V2Os (P-3m1) by HISS+SOC => density of states within about 0.2 eV of the Fermi energy 0.277 states/eV per atom
RuAl (ruthenium aluminide) (P213, no. 198) by DFT (r2SCAN) => density 7.693 g cm⁻³, nearest-neighbor distance averaged over all atoms 2.451 angstrom, a 4.799 angstrom, average Ru-site bond length (7 nearest neighbors) 2.574 angstrom; vs experiment: RuAl (CsCl type (B2), Pm-3m): density = 7.87 g/cm³ (theoretical density)
CsBaCl3 (P4/mbm) by DFT (PBEsol) => compression modulus 19 GPa
MgZn2S2Se (I-4m2, no. 119) by GLLB-SC => hole conductivity effective mass (directional harmonic mean) 0.504 m_e